r²SCAN predicts that a Zn atom (bonded to 4 O; 3.02 Å from the defect) at interstitial H (charge -1; as a hydroxyl; nearest metals Ga at 2.3 Å, Zn at 2.5 Å, Ga at 2.5 Å, Ga at 2.8 Å and Zn at 3.0 Å) in amorphous In-Ga-Zn-O (In:Ga:Zn = 1:1:2) (remark: not checked against measurements; a learned potential made the glass; metals trap two of the electrons, and in HSE06 such forms are almost never as stable as charge +1; includes a lasting rearrangement of the glass; without the cell's charged background, about 0.2 eV higher per unit of positive charge; with the core hole its sign may differ) has an initial-state ΔBE(Zn 1s) vs. the Zn mean in the defect-free film of -0.01 eV and an initial-state zinc 1s core-electron binding energy minus that of the same atom without the defect of -0.14 eV.

r²SCAN gives a Zn atom (bonded to 4 O; 3.69 Å from the defect) at an O vacancy (charge +2; the missing O was bonded to 1 In and 3 Zn; nearest metals Zn at 2.2 Å, Zn at 2.2 Å, In at 2.6 Å, Zn at 2.6 Å and Zn at 3.5 Å) in amorphous In-Zn-O with In:Zn = 1:3 (remark: not checked against measurements; a learned potential made the glass; without the cell's charged background, about 0.2 eV higher per unit of positive charge; with the core hole its sign may differ) an initial-state ΔBE(Zn 1s) vs. the Zn mean in the defect-free film of -0.09 eV and an initial-state zinc 1s core-electron binding energy minus that of the same atom without the defect of -0.12 eV.

r²SCAN predicts that a Zn atom (bonded to 3 O and 1 H; to 4 O without the defect; 1.90 Å from the defect) at interstitial H (charge -1; as H on metal; nearest metals Ga at 1.6 Å, Zn at 1.9 Å, Ga at 3.0 Å, Ga at 3.3 Å and Ga at 3.6 Å) in amorphous Ga-Zn-O with Ga:Zn = 2:1 (remark: not checked against measurements; a learned potential made the glass; usually not the lowest form at this charge; includes a lasting rearrangement of the glass; without the cell's charged background, about 0.2 eV higher per unit of positive charge; with the core hole its sign may differ) has an initial-state ΔBE(Zn 1s) vs. the Zn mean in the defect-free film of 0.44 eV and an initial-state zinc 1s core-electron binding energy minus that of the same atom without the defect of 0.13 eV.

r²SCAN predicts that a Zn atom (bonded to 4 O; 4.00 Å from the defect) at an O vacancy (charge +2; the missing O was bonded to 4 Zn; nearest metals Zn at 1.9 Å, Zn at 1.9 Å, Zn at 2.1 Å, Zn at 2.3 Å and Zn at 3.4 Å) in amorphous In-Zn-O with In:Zn = 1:5 (remark: not checked against measurements; a learned potential made the glass; includes a lasting rearrangement of the glass; without the cell's charged background, about 0.2 eV higher per unit of positive charge; with the core hole its sign may differ) has an initial-state ΔBE(Zn 1s) vs. the Zn mean in the defect-free film of 0.19 eV and an initial-state zinc 1s core-electron binding energy minus that of the same atom without the defect of 0.36 eV.

r²SCAN gives a Zn atom (bonded to 4 O; to 5 O without the defect; 2.81 Å from the defect) at interstitial H (charge +1; as a hydroxyl; nearest metals Ga at 2.4 Å, Ga at 2.5 Å, Zn at 2.8 Å, In at 3.4 Å and Zn at 3.5 Å) in amorphous In-Ga-Zn oxide (In:Ga:Zn = 1:3:6) (remark: not checked against measurements; a learned potential made the glass; without the cell's charged background, about 0.2 eV higher per unit of positive charge; with the core hole its sign may differ) an initial-state ΔBE(Zn 1s) vs. the Zn mean in the defect-free film of -0.07 eV and an initial-state zinc 1s core-electron binding energy minus that of the same atom without the defect of 0.26 eV.

r²SCAN predicts that a Zn atom (bonded to 4 O; 3.72 Å from the defect) at an O vacancy holding one H (charge +1; as H on metal; the missing O was bonded to 2 Ga and 1 Zn; nearest metals Ga at 1.5 Å, Ga at 2.1 Å, Zn at 2.3 Å, Ga at 3.3 Å and Ga at 3.4 Å) in amorphous Ga-Zn-O with Ga:Zn = 1:1 (remark: not checked against measurements; a learned potential made the glass; without the cell's charged background, about 0.2 eV higher per unit of positive charge; with the core hole its sign may differ) has an initial-state ΔBE(Zn 1s) vs. the Zn mean in the defect-free film of -0.11 eV and an initial-state zinc 1s core-electron binding energy minus that of the same atom without the defect of -0.02 eV.

r²SCAN gives a Zn atom (bonded to 4 O; 2.50 Å from the defect) at two interstitial H from a split H2 (charge 0; as one H on metal and a hydroxyl; the metals nearest to either H are In at 1.9 Å, Zn at 2.4 Å, Zn at 2.4 Å, Zn at 2.5 Å and Zn at 2.5 Å) in amorphous In-Ga-Zn oxide (In:Ga:Zn = 2:1:2) (remark: not checked against measurements; a learned potential made the glass; with the core hole its sign may differ) an initial-state ΔBE(Zn 1s) vs. the Zn mean in the defect-free film of 0.52 eV and an initial-state zinc 1s core-electron binding energy minus that of the same atom without the defect of 0.41 eV.

r²SCAN gives a Zn atom (bonded to 4 O; 2.99 Å from the defect) at an O vacancy with two H 3.6 and 3.9 Å away (charge +2; as one H on metal and a hydroxyl; the missing O was bonded to 1 In and 3 Zn; the metals nearest to the vacant site are Zn at 1.7 Å, Zn at 2.2 Å, Zn at 2.2 Å, In at 2.5 Å and Zn at 3.0 Å) in amorphous In-Ga-Zn-O (In:Ga:Zn = 2:1:3) (remark: not checked against measurements; a learned potential made the glass; without the cell's charged background, about 0.2 eV higher per unit of positive charge; with the core hole its sign may differ) an initial-state ΔBE(Zn 1s) vs. the Zn mean in the defect-free film of -0.13 eV and an initial-state zinc 1s core-electron binding energy minus that of the same atom without the defect of -0.07 eV.

r²SCAN gives a Zn atom (neighbours O at 1.94, 2.01 and 2.04 Å; H at 1.68 Å; nearest metal In at 2.94 Å; 1.68 Å from the defect) at an O vacancy holding one H (charge -1; as H on metal; the missing O was bonded to 3 In and 1 Zn; nearest metals In at 1.7 Å, Zn at 1.7 Å, In at 2.1 Å, In at 2.5 Å and Ga at 3.6 Å) in a-InGaZnO4 (remark: not checked against measurements; a learned potential made the glass; it may ionize in a larger cell; metals trap two of the electrons, and in HSE06 such forms are almost never as stable as charge +1; without the cell's charged background, about 0.2 eV higher per unit of positive charge; with the core hole its sign may differ) an initial-state ΔBE(Zn 1s) vs. the Zn mean in the defect-free film of 0.45 eV and an initial-state zinc 1s core-electron binding energy minus that of the same atom without the defect of 0.41 eV.

r²SCAN predicts that a Zn atom (bonded to 4 O; 3.68 Å from the defect) at an O vacancy holding one H (charge -1; as H on metal; the missing O was bonded to 2 In, 1 Ga and 1 Zn; nearest metals Ga at 1.8 Å, In at 2.1 Å, In at 2.2 Å, Zn at 2.2 Å and In at 3.5 Å) in amorphous In-Ga-Zn-O (In:Ga:Zn = 5:1:3) (remark: not checked against measurements; a learned potential made the glass; it may ionize in a larger cell; metals trap two of the electrons, and in HSE06 such forms are almost never as stable as charge +1; without the cell's charged background, about 0.2 eV higher per unit of positive charge; with the core hole its sign may differ) has an initial-state ΔBE(Zn 1s) vs. the Zn mean in the defect-free film of -0.12 eV and an initial-state zinc 1s core-electron binding energy minus that of the same atom without the defect of -0.08 eV.

r²SCAN gives a Zn atom (bonded to 5 O; to 6 O without the defect; 2.33 Å from the defect) at an O vacancy (charge 0; the missing O was bonded to 4 Zn; nearest metals Zn at 1.4 Å, Zn at 1.6 Å, Zn at 1.7 Å, Zn at 2.3 Å and Zn at 3.1 Å) in amorphous In-Zn-O with In:Zn = 1:2 (remark: not checked against measurements; a learned potential made the glass; with the core hole its sign may differ) an initial-state ΔBE(Zn 1s) vs. the Zn mean in the defect-free film of 0.26 eV and an initial-state zinc 1s core-electron binding energy minus that of the same atom without the defect of 0.30 eV.

r²SCAN predicts that a Zn atom (bonded to 4 O; 3.67 Å from the defect) at an O vacancy holding one H (charge +1; as H on metal; the missing O was bonded to 1 Ga and 3 Zn; nearest metals Ga at 1.7 Å, Zn at 2.2 Å, Zn at 2.3 Å, Zn at 2.6 Å and Zn at 3.4 Å) in amorphous Ga-Zn-O with Ga:Zn = 1:2 (remark: not checked against measurements; a learned potential made the glass; without the cell's charged background, about 0.2 eV higher per unit of positive charge; with the core hole its sign may differ) has an initial-state ΔBE(Zn 1s) vs. the Zn mean in the defect-free film of -0.09 eV and an initial-state zinc 1s core-electron binding energy minus that of the same atom without the defect of 0.01 eV.

r²SCAN predicts that a Zn atom (bonded to 3 O and 1 H; to 4 O without the defect; 1.80 Å from the defect) at an O vacancy with one H 2.3 Å away (charge -1; as H on metal; the missing O was bonded to 1 Ga and 3 Zn; the metals nearest to the vacant site are Zn at 1.3 Å, Ga at 1.5 Å, Zn at 2.0 Å, Zn at 2.4 Å and Zn at 3.5 Å) in amorphous Ga-Zn-O with Ga:Zn = 1:5 (remark: not checked against measurements; a learned potential made the glass; metals trap two of the electrons, and in HSE06 such forms are almost never as stable as charge +1; without the cell's charged background, about 0.2 eV higher per unit of positive charge; with the core hole its sign may differ) has an initial-state ΔBE(Zn 1s) vs. the Zn mean in the defect-free film of 0.56 eV and an initial-state zinc 1s core-electron binding energy minus that of the same atom without the defect of 0.42 eV.

r²SCAN predicts that a Zn atom (bonded to 4 O; 2.87 Å from the defect) at interstitial H (charge +1; as a hydroxyl; nearest metals In at 2.6 Å, Zn at 2.7 Å, In at 2.8 Å, Zn at 2.9 Å and In at 3.0 Å) in amorphous In-Ga-Zn-O (In:Ga:Zn = 1:2:1) (remark: not checked against measurements; a learned potential made the glass; without the cell's charged background, about 0.2 eV higher per unit of positive charge; with the core hole its sign may differ) has an initial-state ΔBE(Zn 1s) vs. the Zn mean in the defect-free film of -0.10 eV and an initial-state zinc 1s core-electron binding energy minus that of the same atom without the defect of 0.03 eV.

r²SCAN predicts that a Zn atom (bonded to 4 O and 1 H; to 4 O without the defect; 1.67 Å from the defect) at interstitial H (charge -1; as H on metal; nearest metals Zn at 1.6 Å, Zn at 1.7 Å, Ga at 3.0 Å, Ga at 3.1 Å and Zn at 3.6 Å) in amorphous In-Ga-Zn-O (In:Ga:Zn = 1:1:4) (remark: not checked against measurements; a learned potential made the glass; usually not the lowest form at this charge; without the cell's charged background, about 0.2 eV higher per unit of positive charge; with the core hole its sign may differ) has an initial-state ΔBE(Zn 1s) vs. the Zn mean in the defect-free film of 0.28 eV and an initial-state zinc 1s core-electron binding energy minus that of the same atom without the defect of 0.75 eV.

r²SCAN predicts that a Zn atom (bonded to 4 O; 3.10 Å from the defect) at interstitial H (charge -1; as H on metal; nearest metals In at 1.8 Å, Zn at 2.6 Å, In at 3.1 Å, Zn at 3.1 Å and Zn at 3.1 Å) in amorphous In-Zn-O with In:Zn = 1:1 (remark: not checked against measurements; a learned potential made the glass; usually not the lowest form at this charge; without the cell's charged background, about 0.2 eV higher per unit of positive charge; with the core hole its sign may differ) has an initial-state ΔBE(Zn 1s) vs. the Zn mean in the defect-free film of -0.25 eV and an initial-state zinc 1s core-electron binding energy minus that of the same atom without the defect of -0.01 eV.